compound  space group  case  functional  remark  result
A15 niobium-germanium  -  -  PBE  doubtful  mean density of states in a window of roughly ±0.4 eV centred on EF 1.035 states/eV per atom
NbWCN  Pmm2  -  rev-vdW-DF2  -  mean density of states in a window of roughly ±0.4 eV centred on EF 0.127 states/eV per atom
SnSi2Ge3  Cmc21  -  r2SCAN  -  isotropic shear modulus μ (Hill approximation) 53.25 GPa; Hill Young's modulus EH 128.7 GPa; max. Γ phonon freq. (computed cell) 407.1 cm-1; mixing energy relative to SiGe and SnGe in the P63mc structure 10.54 meV per atom; Poisson's ratio from the Hill-averaged bulk and shear moduli 0.208; HV (empirical estimate) 8.040 GPa
AlB2-type YB2  P6/mmm  -  optB86b-vdW  -  mean density of states in a window of roughly ±0.4 eV centred on EF 0.334 states/eV per atom
ordered Ge₀.₄Si₀.₆  Cm  Vac_Ge× center (next to 4 Si), 30-atom cell  HSE06  -  total magnetic moment per cell 2 Bohr magnetons; maximum site-projected spin moment 0.161 Bohr magnetons
anhydrite (calcium sulfate)  Cmcm  (001) surface, 7.0 Å film  r2SCAN+D3(BJ)  -  ionization potential 7.49 eV
Hf4TiC5  R-3m  -  SCAN  doubtful: it includes the strain energy of another functional's geometry  formation energy from the elements -1.07 eV atom⁻¹
V₄Co₃Ni₅Sn₄  P4̄3m  -  PBE  -  mean density of states in a window of roughly ±0.4 eV centred on EF 1.409 states/eV per atom; spin polarisation near the Fermi level 2.46 %; maximum site-projected spin moment 0.064 Bohr magnetons
Nb3Zr2N5  C2/m  -  SevenNet-0 (machine-learned potential)  -  formation energy from the elements -1.26 eV atom⁻¹
fluorite-type cobalt disilicide  -  Si_Co× center, 24-atom cell, Si-rich  PBE  -  formation energy 0.84 eV
Zr₂IrAuSn₂  R3m  (112̄0) surface, 9.0 Å film  r2SCAN+D3(BJ)-ATM  -  calculated bandgap energy 0.00 eV
ZrSnS₄  P2/m  2D sheet, 2 layers  r2SCAN+rVV10  -  ionization potential 6.92 eV